Simulation summary

[PBEsol on HSE06 geometries] wurtzite AlN, Li-for-Al substitution, charge +1, spin 3/2, about C3v symmetry, nucleus: Al with 4 N at 1.87 to 1.91 Å, 3.14 Å from the atom with the most spin, mean of 3 alike: ²⁷Al nuclear quadrupole coupling constant (NQCC) = -2.38 MHz, spin density integrated over the atom's Voronoi cell = 0.003 electrons
[DD-PBE0 on HSE06 geometries] θ-Al2O3 in C2/m, Hf on Al's site next to a vacancy of Al, charge +1, spin 3/2, on the Al site with 4 O at a mean 1.77 Å and the Al site with 4 O at a mean 1.77 Å, about Cs symmetry, nucleus: Al with 4 O at 1.74 to 1.80 Å, 1.8 Å from the atom with the most spin, mean of 2 alike (remark: the ground state is unsure): ²⁷Al nuclear quadrupole coupling constant (NQCC) = -7.17 MHz, spin density integrated over the atom's Voronoi cell = -0.003 electrons